Computed values

formula  space group  system  theory  remark  result
InGaAl2N4  P-42m  +4.5% shear strain between [110] and [001]  r²SCAN+D3(BJ)  without LO-TO splitting  top zone-centre optical mode 700 cm-1
BiFe2AgO4  P4/nmm  -  PBE+U  -  volume 16.4 Å3/atom